{"formula": "amorphous Ta2O5 with 4.7 OH per nm²", "case": "etch step *Ta + *OH + HF(g) + H2O(g) → *Ta-F + H2O(g) + H2O(g) (HF turning OH into H2O, with H2O as the proton's relay), at a site with one Ta that starts bonded to O at 1.88, O at 1.89, O at 1.90, O at 1.91 and O at 2.05 Å, 1.27 nm² cell", "xc": "r2SCAN+rVV10", "remark": "not checked against measurements; a better way to the gas may need less; one patch of a glass that a learned potential made; the surface is metastable, as it has a lower form", "E(both gaseous products desorbed) − E(both adsorbed) [eV]": 1.64}